Calculations on the reaction C4H7O2* → C3H7* + CO2 at a full inhibitor layer of butanoic acid (bound by nPrCOOH → C4H7O2* + ½ H2; 5.6 per nm²) on bare TiN(100) slab (supercell area of 1.78 nm²) with r²SCAN+rVV10 yield a C-C distance at the transition state (a bond that the reaction breaks) of 2.34 Å, a O-Ti distance at the transition state (a bond that the reaction breaks, shorter of two) of 2.10 Å, a O-Ti distance at the transition state (a bond that the reaction breaks, longer of two) of 4.50 Å and a lower bound on the transition state's imaginary frequency of 427 cm-1.